Compound; Symmetry; System; Functional; Remark; Substitution energy [eV]
MgVO3; Cmcm; Sc substituting for V, 1 in 8; DFT-PBEsol; doubtful: the cell's symmetry or starting geometry may have kept it from a lower structure; -1.91
K3H2F; Immm; O substituting for F, 1 in 5; r2SCAN+rVV10; -; 4.12
CdSb₂; I4₁22, #98; Pb on the Sb site, sublattice concentration 1/16; GAM; doubtful: it includes the strain energy of another functional's geometry; 1.07
AsBaSb; P3m1, #156; Si on the As site, sublattice concentration 1/9; DFT-r2SCAN; -; 1.00
Zr2AgSe4; I41/amd; Hf substituting for Zr, 1 in 8; DFT-HSE06; -; 0.16
CaMgY₂; P4mm, #99; Zr on the Ca site, sublattice concentration 1/8; DFT-r2SCAN; -; 0.79
Al₃Cu₂Hf₃Rh; P31m, #157; Zn on the Al site, sublattice concentration 1/9; r2SCAN+SOC; doubtful: it includes the strain energy of another functional's geometry; 0.85
open-framework Si (Si24); -; substitutional Ti (site 3 of 3), sublattice concentration 1/36; SG4; -; 2.38
TiW; I4/mmm, #139; Hf on the Ti site (14-fold site), sublattice concentration 1/16; DFT-PBEsol; -; 0.37
Ge₄Si₃Sn₅; Cm, #8; Tl on the Sn site (next to 1 Ge and 3 Sn), sublattice concentration 1/15; DFT-r2SCAN; -; 0.72
HgMgTe₃Zn; Cm, #8; Cd on the Hg site, sublattice concentration 1/6; WC; doubtful: it includes the strain energy of another functional's geometry; -0.33
α-PbO2-type GeO2; Pbcn; Au substituting for Ge, 1 in 16; DFT (LDA); doubtful: it includes the strain energy of another functional's geometry; 6.65